First-principles data

1. a 6-atom Mg cluster on bare Ge(100), with buckled dimers (p(2×2)), lowest form found, unreacted with the surface: PBEsol (remark: the same calculation in r2SCAN+rVV10 missed its lab check; an atom lies within the surface; a larger cell may hold a lower, longer shape; rests on an intact structure that is metastable against reacting with the surface; the flat form isn't level) energy released per atom when isolated adatoms aggregate into the cluster (positive if exothermic) 0.12 eV, ΔE per atom relative to bulk metal -0.19 eV, cohesive energy per atom of the adsorbed cluster, including its bonding to the surface, vs. free atoms (positive = bound) 1.91 eV, splitting energy into 4-atom + 2-atom adsorbed clusters 0.29 eV, splitting energy into 3-atom + 3-atom adsorbed clusters 0.34 eV
2. Ti_6 adsorbed on TMS-functionalized α-cristobalite SiO2(101) (2.4 O-TMS and 2.4 OH groups per nm²), most stable cluster geometry obtained, surface reaction not included: rev-vdW-DF2 (remark: the same calculation in r2SCAN+rVV10 missed its lab check; may include a change of the surface itself; an atom lies within the surface; includes the cost of raising sunken adatoms to the surface; a much lower form may have been missed; rests on an intact structure that is metastable against reacting with the surface; the flat form may be barely stable, or a saddle; the heaped form may be barely stable, or a saddle; the flat form isn't level) energy released per atom when isolated adatoms aggregate into the cluster (positive if exothermic) 2.30 eV
3. a 2-atom Ni cluster on Si(111), with one CH3 on each top Si atom, lowest form found, unreacted with the surface: PBEsol (remark: the same calculation in r2SCAN+rVV10 missed its lab check; an atom lies within the surface; may include a change of the surface itself; the lowest form lies wholly beneath the top layer; a much lower form may have been missed; the flat form isn't level) energy released per atom when isolated adatoms aggregate into the cluster (positive if exothermic) 0.05 eV, reaction energy for cluster(N) → cluster(N−1) + isolated adatom, all adsorbed 0.09 eV, ΔE per atom relative to bulk metal 0.45 eV, cohesive energy per atom of the adsorbed cluster, including its bonding to the surface, vs. free atoms (positive = bound) 5.01 eV
4. a 2-atom In cluster on monolayer MoTe2, lowest form found, unreacted with the surface: rev-vdW-DF2 (remark: the same calculation in r2SCAN+rVV10 missed its lab check) energy released per atom when isolated adatoms aggregate into the cluster (positive if exothermic) 0.17 eV, reaction energy for cluster(N) → cluster(N−1) + isolated adatom, all adsorbed 0.34 eV, cohesive energy per atom of the adsorbed cluster, including its bonding to the surface, vs. free atoms (positive = bound) 1.35 eV